Compound & Symmetry & System & Method & Remark & Result \\
\hline
β-Si3N4(0001) with 6.0 NH2 and 6.0 NH per nm² & - & etch step (*N)2(*NH)Si(NH2) + HF(g) → (*N)(*NH)SiF(NH2) + *NH (HF breaking the Si-N back bond (to *N)), 1.50 nm² cell & ωB97M-V//r2SCAN+rVV10 with a CCSD(T) cluster correction & r2SCAN+rVV10 missed its lab check on barriers; a higher saddle may lie on the way & reverse barrier 1.26 eV \\
subsurface interstitial O under the Si-terminated C49-TiSi2(021) surface & - & axes a < c < b, the most weakly bound atom of an adsorbed layer of 4.9 O atoms/nm² (4 per cell), with the others left on the surface, most stable site 2.37 to 4.73 Å deep & r2SCAN+rVV10 on rescaled rev-vdW-DF2 geometries & the same calculation in rev-vdW-DF2 missed its lab check on pure metals; the real surface would probably be partly covered by its own adatoms & energy relative to O on the surface 3.35 eV \\
gaseous Hf(OMe)3(NMe3) & - & name: trimethoxo(trimethylamine)hafnium & ωB97M-V//ωB97X-D3(BJ) & not checked against measurements; the ion is at best metastable & adiabatic electron affinity -0.12 eV \\
single interstitial Ir atom in a-Si2N2O & - & charge +3, Fermi level at mid-gap, mean over cells' lowest sites & PBEsol on r2SCAN geometries & not checked against measurements; a learned potential made the glass; the guest binds to a flaw of the glass in some cells & solution energy (against bulk Ir) 8.13 eV; solution energy (against a free Ir atom) -0.24 eV \\
4H-SiC & P63mc & Si on C's site next to a vacancy of C, on the hexagonal site of C and the quasi-cubic site of C, net spin 0 μB at charge 0 and 1 μB at charge -1 & HSE06 + one-dimensional multiphonon theory & such values missed their lab check badly, and real capture can be far faster & direct multiphonon capture cross-section at 300 K (electron capture at charge 0) 3.7e-16 cm²; direct multiphonon capture cross-section at 150 K (electron capture at charge 0) 5.9e-16 cm²; direct multiphonon capture cross-section at 450 K (electron capture at charge 0) 2.6e-16 cm²; direct multiphonon capture coefficient at 300 K (electron capture at charge 0) 7.2e-09 cm³/s; activation energy of the capture cross-section near 300 K (electron capture at charge 0) -0.02 eV \\
fluorinated monoclinic HfO2(-111) surface (18.3 F/nm²) & - & C atom (bonded to 3 H and N; one of 8 alike) of intact adsorbed Sn(NMe2)4, coverage 0.76 per nm² & r2SCAN ΔSCF on r2SCAN+rVV10 geometries & its lab check passed, but had no case like this; the surface is metastable, as it has a lower form; a bond of the surface opens & core-level C 1s binding energy (from the vacuum level of the adsorbate-free surface, calibrated to one measured line) 292.57 eV \\
hollow-site C adatom dangling bond backed by three Si near the SiO2/4H-SiC interface on the polar faces (model 3) & - & 0.5 Å into the amorphous SiO2 from interface 1, the Si face, (0001), of 4H-SiC against SiO2, total charge 0, reaction: C• + H2 → C-H + H & r2SCAN + harmonic transition-state theory & one path at one site in one model; the products have a lower arrangement; only H's modes are counted; no tunnelling; the same calculation in HSE06 missed its lab check & kinetic isotope effect on the reverse rate, hydrogen over deuterium (at 125 °C) 2.2; kinetic isotope effect on the reverse rate, hydrogen over deuterium (at 400 °C) 1.8 \\
gas-phase oxidative addition NbCp(CO)3 + CH3OH → NbH(CH3O)Cp(CO)3 & - & - & ωB97X-D3(BJ) & - & activation entropy at 298 K and 1 bar (from separated reactants, singlet path) -169.8 J/(mol K); zero-point contribution to the activation enthalpy (from separated reactants, singlet path) -9.0 kJ/mol \\
single interstitial Y atom in a-Ru50Ti50 & - & relaxed from the largest voids, mean over sites & RPBE on r2SCAN geometries & the same calculation in r2SCAN missed its lab check; a learned potential made the glass; the glass settled further at some sites; single hops understate the barrier to diffusion & barrier of the easiest single hop 1.62 eV \\
a Si dangling bond (backed by three O) with added NH2 near the interface of SiO2 on Si0.75Ge0.25(110) strained to Si & - & 4.3 Å into the amorphous SiO2 from interface 2 & HSE06 & one site in one model; the site was built around H, so may be tight; a lower structure may be missing; not checked against measurements & binding energy (positive if bound) relative to a free NH2 radical (charge 0 before and after) 4.92 eV; binding energy (positive if bound) relative to a free NH2 radical (Fermi level at the VBM of Si0.75Ge0.25) 4.35 eV; binding energy (positive if bound) relative to a free NH2 radical (Fermi level at mid-gap of Si0.75Ge0.25) 4.80 eV; binding energy (positive if bound) relative to a free NH2 radical (Fermi level at the CBM of Si0.75Ge0.25) 4.92 eV \\
amorphous In-Ga-Zn oxide (In:Ga:Zn = 2:3:1) & - & H atom (of a hydroxyl; nearest O at 0.980 and 2.02 Å; its O has Ga at 1.85 Å (which has 4 O), Zn at 2.11 Å (5 O)) at interstitial H (charge -1; as a hydroxyl; nearest metals Ga at 2.3 Å, Zn at 2.5 Å, Zn at 2.8 Å, Ga at 2.9 Å and In at 2.9 Å) & LAK on r2SCAN geometries & such values missed their lab check, which had only other elements; a learned potential made the glass; it may ionize in a larger cell; metals trap two of the electrons, and in HSE06 such forms are almost never as stable as charge +1 & quadrupole coupling C_Q of ²H 0.252 MHz; field-gradient asymmetry η 0.05 \\
hydroxylated monoclinic ZrO2(-111), with 4.5 bridging OH per nm² & - & F atom (bonded to Xe, and to Zr of the surface) of intact adsorbed XeF2, coverage 0.75 per nm² & r2SCAN ΔSCF on r2SCAN+rVV10 geometries & not checked against measurements; at best metastable, as a reacted form is lower; less sure, as electrons probably drifted into a level that the hole pulls down & core-level F 1s binding-energy shift (relative to F bonded to Xe in gaseous XeF2) -1.46 eV; final-state (screening) part of the F 1s shift (relative to F bonded to Xe in gaseous XeF2) -1.96 eV \\
pristine Cu2O(111) & - & surface O atom (bonded to H and 3 Cu; donating an H bond to O, donating an H bond to S; 0.1 Å below the adsorbate-free surface's top heavy atom) beside reacted MeSO3H (split into CH3O3S (on Cu) and H (on O)), coverage 0.81 per nm² & r2SCAN on r2SCAN+rVV10 geometries & another termination may be more stable; the surface is metastable, as it has a lower form; includes a rearrangement of the slab; other products may be lower & Bader charge of O (ground state) -1.24 e; Bader charge of O (with the core hole, counting its charge) -0.83 e \\
the reaction NiCl2* + H* → NiCl* + HCl* on Ni-terminated δ-Ni2Si(100) (axes b < a < c) precovered with 11.5 H per nm² & - & 1.05 nm² cell & harmonic transition-state theory on RPBE//rev-vdW-DF2 & the layer rearranges into a higher form than its reference, and a lower one may exist; the path's real top is probably higher; only an estimate, as no saddle converged & log10 of the forward rate constant in s⁻¹ (200 °C, per site at unit coverages) 7.3; log10 of the forward rate constant in s⁻¹ (300 °C, per site at unit coverages) 8.3; log10 of the forward rate constant in s⁻¹ (400 °C, per site at unit coverages) 9.0 \\
α-aluminum oxide & - & Zr_{Al}-Ga_{Al} associate, charge +1 & r²SCAN & such values missed their lab check & initial-state O 1s binding-energy shift from the perfect crystal (mean over 3 atoms 1.5 Å from the defect's centre) 0.68 eV; initial-state O 1s binding-energy shift from the perfect crystal (mean over 3 atoms 2.8 Å from the defect's centre) 0.64 eV; initial-state O 1s binding-energy shift from the perfect crystal (mean over 3 atoms 2.9 Å from the defect's centre) 0.86 eV \\
gaseous Zn(CF3)2 & - & name: bis(trifluoromethyl)zinc & G0W0@ωB97X-D3(BJ)//ωB97X-D3(BJ) & not checked against measurements & binding energy of occupied level 2 (counted from the highest, with levels of like energy grouped) 12.9 eV; binding energy of occupied level 3 (counted from the highest, with levels of like energy grouped) 15.2 eV; binding energy of occupied level 4 (counted from the highest, with levels of like energy grouped) 15.7 eV; binding energy of occupied level 5 (counted from the highest, with levels of like energy grouped) 16.8 eV; binding energy of occupied level 6 (counted from the highest, with levels of like energy grouped) 18.1 eV; binding energy of occupied level 7 (counted from the highest, with levels of like energy grouped) 18.8 eV \\
non-crystalline In-Ga oxide of metal composition In:Ga = 2:1 & - & Ga atom (bonded to 5 O at 1.87 to 2.14 Å), defect-free, quenched sample 8 & LAK on r2SCAN geometries & such values missed their lab check; a learned potential made the glass & quadrupole coupling C_Q of ⁷¹Ga 15.5 MHz \\
polar Pca2₁ phase of HfO2 with 6.25 cat.% Ho and compensating vacancies on 1.56% of O sites & - & stress-free, one quasi-random Hf30Ho2O63 cell, uniform polarization reversal with the polar and spacer layers swapping roles & r2SCAN+rVV10 & not checked against measurements; another path to the same state is lower & switching barrier 96.9 meV per formula unit \\
elementary step CHCHCHC* + O* → CCHCHC* + OH* on Pt(111) & - & - & harmonic transition-state theory on optB88-vdW//rev-vdW-DF2 & the same calculation in rev-vdW-DF2 missed its lab check on barriers & log10 of the forward rate constant in s⁻¹ (200 °C, per site at unit coverages) -1.9; log10 of the forward rate constant in s⁻¹ (300 °C, per site at unit coverages) 0.7; log10 of the forward rate constant in s⁻¹ (400 °C, per site at unit coverages) 2.5; log10 of the backward rate constant in s⁻¹ (300 °C, per site at unit coverages) 0.9 \\
bare α-quartz SiO2(0001) surface, dangling bonds closed by siloxane bridges & - & band of the rock of CH3 bonded to N (the 2nd highest in wavenumber of 4 such; one mode per cell) at the reacting site after the step SiMe3(NMe2) → SiMe3* + NMe2*, 1.4 nm² cell & r2SCAN+rVV10 & not checked against measurements; the product may have lower forms & infrared intensity (per cell, field normal to the surface) 1.0 km/mol \\
AlSc2 & #194 & random distribution of scandium vacancies, 5.9 per 100 lattice sites, or 9% of the Sc sites, atoms at rest, averaged over directions & LDA + Kubo-Greenwood on PBEsol geometries & many defects may have changed form on relaxing & residual resistivity 165 μΩ cm; residual resistivity per defect concentration 28 μΩ cm per % of sites \\
the aqueous cleavage of the In-P bond of In(OH)2(H2O)-PH2 (a cluster model of InP) by OH⁻ & - & no further explicit waters, etchant at 1 mol/L, hydrolysis & r2SCAN-D4/SMD//B3LYP-D4 & this method missed its lab check; the change with temperature is unreliable; the metal has fewer neighbors than in many solids, so may react far more easily than its film; the metal may hold too few waters; with so few waters the barrier may be far off; ωB97M-V's barriers on metals are below measured ones & log10 of the Eyring rate per bond in s⁻¹ (80 °C, 1 mol/L of etchant) -1.9 \\
bare NiSi(010), in the setting Pnma, whose b is the shortest axis & - & I atom (bonded to Si, and to 2 Ni of the surface) of intact adsorbed SiI4, coverage 0.89 per nm² & RPBE ΔSCF on r2SCAN+rVV10 geometries & not checked against measurements; the thin slab distorts; the surface is metastable, as it has a lower form; partly dissociated, with a bond stretched by over 18%; at best metastable, as a reacted form is lower & core-level I 3d5/2 binding-energy shift (relative to I bonded to Si in gaseous SiI4, after adding the adsorbate-free surface's work function) -2.37 eV \\
zirconium diboride & #191 & Fe impurity, rich limits set by the pure elements or spontaneous vacancies, ignoring other compounds & PBEsol on r2SCAN geometries & the same calculation in r2SCAN missed its lab check; may not be converged with the cell's size; this route is in doubt & equilibrium activation energy of diffusion by Zr vacancies, from its most stable site (Zr-rich) 12.28 eV; equilibrium activation energy of diffusion by Zr vacancies, from its most stable site (B-rich) 7.22 eV \\
gallium arsenide & - & Mg_{Ga}-Ga_{As} associate, in its lowest form at each charge & DD-r2SCAN & - & lowest principal value of the elastic dipole (positive if it expands the crystal) (charge 0) 0.0 eV; middle principal value of the elastic dipole (positive if it expands the crystal) (charge 0) 6.2 eV; highest principal value of the elastic dipole (positive if it expands the crystal) (charge 0) 11.3 eV \\
reaction HCOOH* → HCO* + OH* on Ru(0001) precovered with 1.9 (MeCp) per nm² & - & 1.59 nm² cell & harmonic transition-state theory on RPBE//rev-vdW-DF2 & any barrier to entering the layer is left out & log10 of the reaction probability per collision from the gas (300 °C, if the layer doesn't block it) -8.7 \\
amorphous In-Zn oxide (In:Zn = 1:1) & - & O atom (bonded to 2 In and 2 Zn; 3.97 Å from the defect) at interstitial H (charge -1; as a hydroxyl; nearest metals In at 2.6 Å, Zn at 2.6 Å, In at 2.6 Å, In at 2.9 Å and Zn at 2.9 Å) & HSE06 on r2SCAN geometries & such values missed their lab check; a learned potential made the glass; metals trap two of the electrons, and in HSE06 such forms are almost never as stable as charge +1; includes a lasting rearrangement of the glass & quadrupole coupling C_Q of ¹⁷O 2.37 MHz \\
gaseous Zn(NHMe) & - & name: (methylamido)zinc & binary-encounter-Bethe (BEB) theory on G0W0 levels//ωB97X-D3(BJ) & this method missed its lab check & peak total electron-impact ionization cross section 9.20 Å² \\
non-crystalline In-Zn oxide of metal composition In:Zn = 5:1 & - & In atom (bonded to 6 O; 2.73 Å from the defect) at interstitial H (charge +1; as a hydroxyl; nearest metals Zn at 2.5 Å, In at 2.6 Å, In at 2.7 Å, In at 2.9 Å and In at 3.1 Å) & LAK on r2SCAN geometries & such values missed their lab check, which had only other elements; a learned potential made the glass & quadrupole coupling C_Q of ¹¹⁵In 351 MHz \\
non-crystalline In-Zn oxide of metal composition In:Zn = 1:5 & - & O atom (bonded to 4 Zn; 3.26 Å from the defect) at an O vacancy (charge 0; the missing O was bonded to 2 In and 2 Zn; nearest metals In at 1.2 Å, Zn at 2.0 Å, In at 2.5 Å, Zn at 2.7 Å and Zn at 3.6 Å) & r²SCAN & such values missed their lab check; a learned potential made the glass & quadrupole coupling C_Q of ¹⁷O 1.74 MHz; field-gradient asymmetry η 0.43 \\
gas-phase ligand exchange between SiH(CH2CH3)(CH3)2 and Zn(C2H5)2 to form SiH(CH2CH3)2(CH3) and Zn(C2H5)(CH3) & - & - & transition-state theory with Eckart tunneling on PBE0-D3(BJ)//ωB97X-D3(BJ) & not checked against measurements & log10 of the rate constant in cm³ molecule⁻¹ s⁻¹ (100 °C, high-pressure limit) -42.2; log10 of the rate constant in cm³ molecule⁻¹ s⁻¹ (200 °C, high-pressure limit) -36.9; log10 of the rate constant in cm³ molecule⁻¹ s⁻¹ (300 °C, high-pressure limit) -33.4; log10 of the rate constant in cm³ molecule⁻¹ s⁻¹ (400 °C, high-pressure limit) -30.9 \\
rhombohedral BTO & - & Mo_{i} & HSE06 & a lower state may be missing; less sure for a partly filled d or f shell; a charge may not be stable; the host's gap is unsure; the guest may have taken a host atom's site; this method missed its lab check & transition level above valence band (+5/+4) 2.29 eV; transition level below conduction band (+5/+4) 1.87 eV; transition level above valence band (+4/+3) 2.61 eV; transition level below conduction band (+4/+3) 1.55 eV; transition level above valence band (+3/+2) 2.62 eV; transition level below conduction band (+3/+2) 1.54 eV \\